the cadmium zinc telluride Cd₃ZnTe₄ (space group Cm, no. 8) was studied in PBEsol, where its mean bond length at the Cd site for 4-fold coordination equals 2.801 angstrom.